Task: estimate the r²SCAN result for RbS$_2$Se (P1) (remark: doubtful: it relaxed to a cell whose proportions differ from the given one's by over 8%).
Answer: elastic Debye temperature 127.4 K

Task: estimate the PBEsol result for Al$_2$RhW (Cmmm).
Answer: elastic Debye temperature 385.8 K

Task: estimate the PBEsol result for BaPbCl4 (P4/mmm).
Answer: elastic Debye temperature 177.9 K

Q: What does PBEsol give for F$_2$HTl (I4/mcm)?
A: The elastic Debye temperature is 149.8 K.

Q: What does PBEsol give for LaCuAl3 (Fmm2)?
A: The elastic Debye temperature is 421.3 K.

Q: What does PET-MAD-S 1.6 (machine-learned potential) give for CaN$_8$Na$_3$Ta$_4$ (R-3m)?
A: The elastic Debye temperature is 541.9 K.

Q: What does PBEsol give for Co$_2$TaTi (P4/mmm)?
A: The elastic Debye temperature is 381.6 K.

Q: What does PBEsol give for InGa7 (I4/mmm)?
A: The elastic Debye temperature is 161.0 K.

Q: What does HSE06 give for CuSScSe (Cm)?
A: The elastic Debye temperature is 333.2 K.

Q: What does PET-MAD-S 1.6 (machine-learned potential) give for Pd$_2$Pt$_4$SiY$_2$ (C2/m)?
A: The elastic Debye temperature is 247.4 K.

Q: What does PBEsol give for AuIn$_3$La (Fmm2)?
A: The elastic Debye temperature is 208.3 K.

Q: What does PBEsol give for Nb$_5$Ru$_6$Ta (Immm)?
A: The elastic Debye temperature is 379.4 K.

Q: What does r²SCAN give for AlCs$_2$F$_2$H$_3$ (Amm2)?
A: The elastic Debye temperature is 250.7 K.

Task: estimate the PBEsol result for MnTa$_2$ (I4/mmm).
Answer: elastic Debye temperature 346.5 K

Task: estimate the PET-OMAD-S (machine-learned potential) result for Mg4ZnS3Se2 (Cm).
Answer: elastic Debye temperature 286.7 K

Q: What does SevenNet-l3i5 (machine-learned potential) give for SnPb4Si (Cm) (remark: doubtful: it relaxed to a cell whose proportions differ from the given one's by over 8%)?
A: The elastic Debye temperature is 74.23 K.

Task: estimate the PBEsol result for AlAsCaO (P6$_3$mc).
Answer: elastic Debye temperature 434.2 K

Task: estimate the PBEsol result for Cl$_5$Cs$_2$NbSe (I4mm).
Answer: elastic Debye temperature 133.0 K

Task: estimate the PBEsol result for Rb2CaZn2S4 (C2/m).
Answer: elastic Debye temperature 269.0 K

Task: estimate the PBEsol result for Au4Li3 (Immm).
Answer: elastic Debye temperature 218.4 K

Task: estimate the PBEsol result for BaCuCoF6 (C2).
Answer: elastic Debye temperature 259.4 K

Q: What does PBEsol give for AsBiLi$_2$Mg$_2$ (P-4m2)?
A: The elastic Debye temperature is 303.1 K.

Task: estimate the PBEsol result for W4B3 (C2/m).
Answer: elastic Debye temperature 466.1 K

Q: What does PBEsol give for FeNZr$_3$ (Cmcm)?
A: The elastic Debye temperature is 457.1 K.